monoclinic Y3C [C2/m, No. 12] by r2SCAN+D4 => calculated energy gap 0.00 eV
triclinic Hf22UCaO24N16 [P1, No. 1] by r2SCANh => calculated energy gap 2.63 eV
monoclinic Ti5Gd7O20 [Pm, No. 6] by HSE06 hybrid DFT => calculated energy gap 2.42 eV
hexagonal Ho3AcO12H12 [P-6, No. 174] by HSE06 hybrid DFT (remark: 4f levels left out) => calculated energy gap 5.28 eV
triclinic KAg3Ru2S6O24 [P-1, No. 2] by HSE06 hybrid DFT => calculated energy gap 1.66 eV
hexagonal Au17OsZr36C18 [P-6m2, No. 187] by r2SCAN meta-GGA => calculated energy gap 0.00 eV
MnFeVSb2(PO4)6 [P1] by r2SCAN+U => calculated energy gap 1.06 eV
tetragonal Be3LiNaO4 [I4/m, No. 87] by DD-RSH-CAM => calculated energy gap 9.86 eV
CuAlSi2N4 [I-4] by DD-r2SCANH with spin-orbit coupling => calculated energy gap 4.05 eV
orthorhombic AgAsSe [Pnma, No. 62] by HSE06 hybrid DFT => calculated energy gap 0.05 eV
monoclinic Ga2Zn2S5 [C2, No. 5] by r2SCAN meta-GGA => calculated energy gap 2.69 eV
rhombohedral Al6IrNi6Si2 [R3m, No. 160], non-spin-polarized by r2SCAN meta-GGA => calculated energy gap 0.00 eV
orthorhombic ZnErRbSe3 [Cmcm, No. 63] by HSE06 hybrid DFT (remark: 4f levels left out) => calculated energy gap 3.06 eV
Al2SbP [I-42d] by HSE06 hybrid DFT => calculated energy gap 1.80 eV
tetragonal Ce2SrO2 [I4/mmm, No. 139] by HSE06 hybrid DFT => calculated energy gap 0.00 eV
Fe3Ni [P4/mmm] by r2SCAN meta-GGA => calculated energy gap 0.00 eV